Calculated properties

When Fe2O3(H2O) (phase not stated) is measured, the formation enthalpy is -267.2 kcal/mol, or -1.448 eV/atom (298 K). Within r2SCAN+U+rVV10, FeO(OH) [Cm] is found to have a formation energy from the elements of -1.37 eV/atom.

Within HSE06, Cs4CuAu3Ge4S16 [Cmmm] is found to have a calculated minimum direct band gap of 1.98 eV and a calculated SOC-corrected band gap of 1.89 eV.

Within r2SCAN+rVV10, Ag5BiSeS3 [Cmc21] is found to have a magnetic moment of 0.00 μ_B/atom.

CdInMoO₄ (cadmium indium molybdenum oxide) [#74] was studied in r2SCAN+U, where its compression modulus equals 151 GPa.